DFT results

Q: What does DFT-r2SCAN give for tetragonal Al4GeSnTe2 [I-4, no. 82] (uniaxial strain ∥ [110]: -2.4%) (remark: doubtful)?
A: The electron effective mass is 0.23 mₑ.